DFT results

We ran r2SCAN meta-GGA on AgV3S6 in P-1 and found that its density is 3.82 g/cm³, its energy above competing phases is 17 meV/atom, its cohesive energy is 4.40 eV/atom and its states at Fermi level is 0.08 per eV per atom.
We ran r²SCAN linear response, mean field on chromous sulfide in C2/c and found that its mean-field Néel temperature by linear response is 640 K.
We ran HSE06 hybrid DFT on TiO(SO4) in Pnma and found that its net magnetic moment is 0.00 μB/atom.
When NaCdMoF6 in P312 is calculated with r²SCAN+U (remark: the magnetic order is undecided), the largest atomic moment is 1.77 μB, the magnetisation is 0.00 T and the lead of parallel spins over the best other order is 0.0 meV per magnetic atom.